When the reaction Hf* + pyridine(g) → Hf(py)* (py = pyridine) at a top Hf atom (originally bonded to 6 F) on amorphous HfF4 (1.39 nm² cell) is calculated with rev-vdW-DF2//r2SCAN+rVV10 (remark: not checked against measurements; one site of one small amorphous model), the reaction energy of the ligand uptake step is -1.61 eV.

When the reaction Hf(acac)3* + F* + Hacac(g) → Hf(acac)4* + HF(g) at a top Hf atom (originally bonded to 5 F and 1 O) on amorphous HfO2 with 6.7 F per nm² (1.19 nm² cell) is calculated with ωB97M-V//r2SCAN+rVV10 (remark: not checked against measurements; a state may be metastable; crowded by its periodic images; one patch of a glass that a learned potential made; the surface is metastable, as it has a lower form), the reaction energy of the ligand uptake step is 0.05 eV.

We ran rev-vdW-DF2//r2SCAN+rVV10 on the reaction Mg* + PMe3(g) → Mg(PMe3)* at a top Mg atom (originally bonded to 5 Cl) on MgCl<sub>2</sub>(10-14) slab (A = 1.56 nm² per surface cell) (remark: not checked against measurements) and found that its reaction energy of the ligand uptake step is -1.01 eV.

We ran HSE06-D3(BJ)//r2SCAN+rVV10 on the reaction Zn* + H(Me2amd)(g) → Zn(Me2amd)* + H* (on O) (Me2amd = N,N'-dimethylacetamidinate) at a top Zn atom (originally bonded to 3 O) on bare wz-ZnO(10-10) (A = 1.34 nm² per surface cell) (remark: not checked against measurements) and found that its reaction energy of the ligand uptake step is -2.35 eV.

When the reaction Zr(CH3)* + F* + CH4(g) → Zr(CH3)2* + HF(g) at a top Zr atom (originally bonded to 6 F) on β-ZrF4(100) (1.54 nm² cell) is calculated with ωB97M-V//r2SCAN+rVV10 (remark: not checked against measurements), the reaction energy of the ligand uptake step is 2.53 eV.

We ran r2SCAN+rVV10 on the reaction Al(dmae)2* + Hdmae(g) → Al(dmae)3* + H* (on O) (dmae = 2-dimethylaminoethoxide) at a top Al atom (originally bonded to 3 O) on clean (0001)-oriented α-Al<sub>2</sub>O<sub>3</sub> slab (A = 1.37 nm² per surface cell) (remark: not checked against measurements; a state may be metastable; crowded by its periodic images) and found that its reaction energy of the ligand uptake step is -1.69 eV.

When the reaction Ga(CH3)* + F* + CH4(g) → Ga(CH3)2* + HF(g) at a top Ga atom (originally bonded to 6 F) on GaF<sub>3</sub> (01-12) facet at its site of sixfold coordination (A = 2.01 nm² per surface cell) is calculated with HSE06-D3(BJ)//r2SCAN+rVV10 (remark: not checked against measurements; a state may be metastable), the reaction energy of the ligand uptake step is 1.64 eV.

When the reaction LaCl* + F* + HCl(g) → LaCl2* + HF(g) at a top La atom (originally bonded to 9 F) on LaF<sub>3</sub>(0001) slab (A = 1.33 nm² per surface cell) is calculated with RPBE//r2SCAN+rVV10 (remark: not checked against measurements), the reaction energy of the ligand uptake step is 0.11 eV.

We ran HSE06-D3(BJ)//r2SCAN+rVV10 on the reaction SrH* + F* + H2(g) → SrH2* + HF(g) at a top Sr atom (originally bonded to 7 F) on SrF<sub>2</sub>(111) slab (A = 1.29 nm² per surface cell) (remark: not checked against measurements) and found that its reaction energy of the ligand uptake step is 2.32 eV.

When the reaction Zr(NH2)2* + F* + NH3(g) → Zr(NH2)3* + HF(g) at a top Zr atom (originally bonded to 6 F) on β-ZrF4(100) (1.54 nm² cell) is calculated with HSE06-D3(BJ)//r2SCAN+rVV10 (remark: not checked against measurements; a state may be metastable), the reaction energy of the ligand uptake step is 0.95 eV.

When the reaction Sn(HCOO)* + F* + HCOOH(g) → Sn(HCOO)2* + HF(g) at a top Sn atom (originally bonded to 5 O and 1 F) on fluorinated rutile SnO<sub>2</sub>(110) surface with F coverage of 9.3 nm⁻² (A = 1.29 nm² per surface cell) is calculated with RPBE//r2SCAN+rVV10 (remark: not checked against measurements; a state may be metastable; sensitive to the slab's thickness), the reaction energy of the ligand uptake step is 1.49 eV.

We ran rev-vdW-DF2//r2SCAN+rVV10 on the reaction Al* + F* + SiI4(g) → AlI* + SiFI3(g) at a top Al atom (originally bonded to 5 F) on glassy AlF<sub>3</sub> (A = 1.39 nm² per surface cell) (remark: not checked against measurements; one site of one small amorphous model) and found that its reaction energy of the ligand uptake step is 0.00 eV.

We ran RPBE//r2SCAN+rVV10 on the reaction InCl3(PMe3)* + PMe3(g) → InCl3(PMe3)2* at a top In atom (originally bonded to 5 O) on clean In<sub>2</sub>O<sub>3</sub>(111) slab with the bixbyite structure (A = 1.78 nm² per surface cell) (remark: not checked against measurements; a state may be metastable) and found that its reaction energy of the ligand uptake step is 0.37 eV.

We ran RPBE//r2SCAN+rVV10 on the reaction Ni* + Cl* + HBr(g) → NiBr* + HCl(g) at a top Ni atom (originally bonded to 5 Cl) on NiCl<sub>2</sub>(10-14) slab (A = 1.44 nm² per surface cell) (remark: not checked against measurements) and found that its reaction energy of the ligand uptake step is -0.09 eV.

We ran ωB97M-V//r2SCAN+rVV10 on the reaction Ga* + Htfac(g) → Ga(tfac)* + H* (on O) (tfac = trifluoroacetylacetonate) at a top Ga atom (originally bonded to 3 O) on bare β-Ga2O3(010) (1.37 nm² cell) (remark: not checked against measurements; the surface is metastable, as it has a lower form) and found that its reaction energy of the ligand uptake step is -3.37 eV.

We ran RPBE//r2SCAN+rVV10 on the reaction Si* + F* + Al(CH3)3(g) → Si(CH3)* + AlF(CH3)2(g) at a top Si atom (originally bonded to 3 O and 1 F) on amorphous SiO<sub>2</sub> surface with an F coverage of 4.1 nm⁻² (A = 1.45 nm² per surface cell) (remark: not checked against measurements; one patch of a glass that a learned potential made) and found that its reaction energy of the ligand uptake step is -0.71 eV.

We ran ωB97M-V//r2SCAN+rVV10 on the reaction Ti(acac)* + F* + Sn(acac)2(g) → Ti(acac)2* + SnF(acac)(g) at a top Ti atom (originally bonded to 4 O and 2 F) on anatase TiO<sub>2</sub>(101) fluorinated to 10.3 F per nm² (A = 1.16 nm² per surface cell) (remark: not checked against measurements; crowded by its periodic images) and found that its reaction energy of the ligand uptake step is 0.07 eV.

When the reaction HfCl2* + F* + HCl(g) → HfCl3* + HF(g) at a top Hf atom (originally bonded to already come out onto the surface, 6.3 Å from its site, and has 6 F) on F-covered monoclinic HfO<sub>2</sub>(-111), 18.3 F atoms/nm² (for a reconstructed variant of the surface, lateral cell area 1.31 nm²) is calculated with RPBE//r2SCAN+rVV10 (remark: not checked against measurements; the surface has many rebuilt forms, and lower ones may exist; the surface is metastable, as it has a lower form), the reaction energy of the ligand uptake step is 0.36 eV.

When the reaction ScBr2* + F* + SiBr4(g) → ScBr3* + SiFBr3(g) at a top Sc atom (originally bonded to 5 F) on ScF<sub>3</sub>(100) (5-fold-coordinated site) (A = 1.62 nm² per surface cell) is calculated with RPBE//r2SCAN+rVV10 (remark: not checked against measurements; a state may be metastable), the reaction energy of the ligand uptake step is 0.66 eV.

We ran ωB97M-V//r2SCAN+rVV10 on the reaction AlH* + F* + SiH4(g) → AlH2* + SiH3F(g) at a top Al atom (originally bonded to 4 F and 2 O) on glassy AlOF (for a reconstructed variant of the surface, lateral cell area 1.39 nm²) (remark: not checked against measurements; a state may be metastable; one site of one small amorphous model) and found that its reaction energy of the ligand uptake step is 1.05 eV.

We ran RPBE//r2SCAN+rVV10 on the reaction Y* + F* + HNMe2(g) → Y(NMe2)* + HF(g) at a top Y atom (originally bonded to 8 F) on YF<sub>3</sub>(010) slab (A = 1.66 nm² per surface cell) (remark: not checked against measurements) and found that its reaction energy of the ligand uptake step is 2.02 eV.